Compound  Symmetry  Case  Functional  Result
Au$_{3}$C$_{6}$KN$_{6}$Ni  P312  -  r²SCAN+rVV10  largest on-site spin moment 1.703 Bohr magnetons
Sc2InN  -  (10-10) film, about 14 Å thick (on the ordered crystal's own axes)  DFT-PBEsol  electron work function 3.3 eV
HfTi2Ga2  P4/mbm  (100) surface, 14.4 Å film  PET-MAD-S 1.6 (machine-learned potential)  E$_{surf}$ 2.2 J m-2
CaGaRhY  Amm2  (010) slab, film thickness 8.1 Å  DFT-r2SCAN  mean density of states in a window of roughly ±0.2 eV centred on E$_{F}$ 0.559 states/eV per atom
Co$_{4}$FePt  -  (10-10)-oriented film, t ≈ 10 Å, outermost Co atoms replaced with Ni  DFT-r2SCAN  net magnetic moment μ 1.6 μB per atom
HfO$_{6}$PbSc$_{2}$  R3  Mn at the Sc position (site 2 of 2), substituted fraction x = 1/8  DFT-PBEsol  substitution energy E$_{sub}$ 5.5 eV
MnCo2Si  P4/mmm  Sb substituting for Si, 1 in 8  MACE-MPA-0 (machine-learned potential)  substitution energy E$_{sub}$ 1.8 eV
caesium hexafluoroplatinate(IV) (Cs$_{2}$PtF$_{6}$)  P-3m1  (11-20) slab, film thickness 6.2 Å  DFT-HSE06  nearest-neighbor distance averaged over all atoms 2.140 Å; vertical distance between the film's topmost and bottommost nuclei 5.166 Å; shortest nearest-neighbor distance 1.922 Å
CGa$_{2}$Mn$_{2}$Y  P4/mmm  -  DFT-r2SCAN  unit-cell parameter a 4.027 Å; unit cell dimension c 5.535 Å
Ca$_{2}$IrSi  R3m  neutral vacancy on the Ca sublattice (site 2 of 2), 28-atom cell, chemical potentials of the pure elements  SevenNet-0 (machine-learned potential)  defect formation energy 1.9 eV
GaOTi$_{3}$  Cmcm  (110) slab, film thickness 8.9 Å  PBEsol+DMFT  maximum long-time d-shell magnetic moment in the paramagnetic phase 0.435 Bohr magnetons; largest instantaneous d-shell magnetic moment 1.661 Bohr magnetons; ratio of the quasiparticle effective mass to the band mass 1.310
C$_{2}$NNbTi$_{2}$  I4mm  -  DFT-PBEsol  elastic constant C$_{33}$ 592.7 GPa; elastic constant C$_{44}$ 183.5 GPa; ν$_{H}$ 0.218; polycrystalline longitudinal sound velocity 9.570 km/s; transverse elastic wave velocity in the polycrystal 5.747 km/s; elastic-constant Debye temperature T$_{D}$ 874.9 K